First-principles data

crystal	symmetry	system	functional	remark	result
Se3 Ti2	P21/m	-	r²SCAN+rVV10	doubtful: the average over energy may be far from the value at the Fermi level itself, and can even change the other way	density of states within about 0.4 eV of the Fermi level 0.632 states/eV per atom
Al3As2Sb	Pmn21	Si substituting for Al (next to 4 As), 1 in 12	PBEsol	doubtful	substitution energy 1.64 eV
Mg1 O4 Si1 Zn1	P2/m	-	SevenNet-0+D3(BJ) (machine-learned potential)	-	volume 9.0 Å³/atom
As1 H1 Sr1	R3m	neutral V_H, periodic cell with 48 atoms	optB86b-vdW	doubtful	net spin moment of the cell 0.498 μB; largest spin moment on one atom 0.098 μB
Al3 As1 P2	Pm	neutral Li_i, 48-atom cell, chemical potentials of the pure elements	LDA	doubtful: it includes the strain energy of another functional's geometry	defect formation energy 0.02 eV
Fe1 O6 Ru1 Sr2	C2/m	neutral V_Fe, 40-atom cell, chemical potentials of the pure elements	GAM	doubtful: it includes the strain energy of another functional's geometry	defect formation energy 4.30 eV
B8 Co7 Ni1	Pm	neutral V_B (site 3 of 8), periodic cell with 32 atoms	HSE06	doubtful: the average over energy may be far from the value at the Fermi level itself, and can even change the other way	density of states within about 0.4 eV of the Fermi level 0.259 states/eV per atom
Bi2 Rh2 Y1	Pmmn	neutral Bi_i, 30-atom cell, chemical potentials of the pure elements	MS1	doubtful: it includes the strain energy of another functional's geometry	defect formation energy 1.93 eV
C2 Mo3 N2 Zr1	C2/m	-	PET-OMat-S (machine-learned potential)	-	shear modulus (Hill average) 154.2 GPa; Young's modulus (Hill average) 390.8 GPa; Poisson's ratio (Hill average) 0.268; longitudinal speed of sound in a polycrystal 7.721 km/s; transverse speed of sound in a polycrystal 4.350 km/s; elastic Debye temperature 648.1 K
Be1 Mn4 Sn7	Imm2	widely separated impurity pair	HSE03	doubtful: it includes the strain energy of another functional's geometry	interaction energy of the pair (negative for attraction) -0.154 eV
Nb1 Si8 W3	P4/mmm	neutral V_Si (site 2 of 4), 48-atom cell, chemical potentials of the pure elements	HSE06	doubtful: it includes the strain energy of another functional's geometry	defect formation energy 3.23 eV
InGaAl3P5	Imm2	(100) surface, 7.8 Å film	SCAN+rVV10	doubtful: it includes the strain energy of another functional's geometry	surface energy 1.04 J/m2